Simulation summary

At the r2SCAN+rVV10 shifted to the HSE06 gap level, Na2PbHfTe4 (P2/m) shows a refractive index at 589 nm (nearly perpendicular to the ab plane) of 3.21, a refractive index at 589 nm (along b) of 4.06 and a refractive index at 589 nm (at 4° from a) of 5.54.

According to r2SCAN+U shifted to the HSE06 gap, perovskite LuCeO$_{3}$ has a refractive index at 589 nm (along a) of 1.99, a refractive index at 589 nm (along b) of 1.96 and a refractive index at 589 nm (along c) of 2.00.